First-principles data

H migration by the interstitial mechanism in W2C (P-31m) (no tunneling, in the fastest direction, within the (001) plane, under 1 bar of H2, as if the solution stayed dilute and no compound formed) was studied in r2SCAN+rVV10 + harmonic transition-state theory on rescaled r2SCAN geometries and vibrations (remark: not checked against measurements; reaching this path from the most stable site may cost more), where its log10 P (permeability in atoms/m/s, T = 100 °C) equals 5.9, its log10 P (permeability in atoms/m/s, T = 400 °C) equals 11.7 and its log10 P (permeability in atoms/m/s, T = 800 °C) equals 14.3.